First-principles data

r2SCAN gives H solute at the Σ9(114)[1-10] STGB in fcc Rh (one solute atom per 1.23 nm²) (remark: not checked against measurements; the host has moments that may be an artifact; the fracture surfaces are metastable) a free-surface segregation energy from an interstitial site in bulk Rh (negative if bound), solute left where the cleavage finds it of -0.91 eV.